According to r2SCAN, rammelsbergite (NiAs2) (Pnnm, #58) has a DOS near EF (about ±0.2 eV) of 0.375 states/eV per atom.
According to PBE, Bi2Sn3 (Pn-3m, #224) (uniaxial strain ε = +1.5% along [111]) (remark: doubtful: the k-mesh, or the interpolation on it, may be too coarse) has a DOS near EF (about ±0.2 eV) of 0.363 states/eV per atom.
At the vdW-DF-C09 level, Ba2NbTiO6 (P4/mmm) shows a DOS near EF (about ±0.2 eV) of 0.198 states/eV per atom.
At the PBE level, Nb3Ti2N5 (R-3m, #166) shows a DOS near EF (about ±0.2 eV) of 0.456 states/eV per atom.